Within r²SCAN+D4, tetragonal LuAlH<sub>4</sub>F<sub>2</sub> in I4/mmm (remark: doubtful: it includes the strain energy of another functional's geometry) is found to have an energy of mixing ΔE<sub>mix</sub> (reference states: LuAlF<sub>6</sub> and LuAlH<sub>6</sub>, both in space group Fm-3m) of 12.89 meV per atom.